DFT results

Within rVV10, MoS5Se3V3 (P3m1) is found to have an electronic density of states near the Fermi level (within about 0.4 eV) of 0.341 states/eV per atom, a spin polarization P close to the Fermi level of -36.23 %, a GH of 26.07 GPa, a Young's modulus (Voigt–Reuss–Hill average) of 66.56 GPa, an elastic constant C11 of 160.8 GPa and an elastic constant C12 of 49.93 GPa.
SnSi5 (P3m1) (-1.5% biaxial strain in the (0001) plane) was studied in MACE-MPA-0 (machine-learned potential), where its cell volume per atom equals 22 Å3/atom.
AsGa2InN2 (P3m1) (at 10 GPa) was studied in vdW-DF-cx, where its cell volume per atom equals 15 Å3/atom.
Au4CaP4Sr3 (C2/m) was studied in PBEsol, where its GH equals 39.07 GPa, its Young's modulus (Voigt–Reuss–Hill average) equals 99.40 GPa, its maximum phonon frequency at Γ (simulation cell) equals 314.6 cm-1, its alloy formation enthalpy from the P63/mmc parent compounds SrAuP and CaAuP equals 4.469 meV/atom, its ν_VRH equals 0.272 and its polycrystalline longitudinal sound velocity equals 4.032 km/s.
Sr2Si3Al (P-6m2) (on the lattice of Sr2Ga3Al) was studied in r2SCAN-L (remark: doubtful), where its electronic density of states near the Fermi level (within about 0.2 eV) equals 0.467 states/eV per atom.
As3Nb3PSb2Ta3 (C2) (at 6 GPa) was studied in PET-MAD-S 1.6 (machine-learned potential) (remark: without LO-TO splitting), where its top zone-centre optical mode equals 364 cm-1.
Within r²SCAN, Y2Se3 (yttrium(III) selenide) (C2/c) (remark: doubtful) is found to have a directional harmonic mean hole mass ⟨1/mh*⟩⁻¹ of 0.497 m_0.
Within HSE06, HfTiCu (P4/mmm) is found to have a lowest optical phonon frequency at Γ (imaginary shown as negative) of 68.65 cm-1.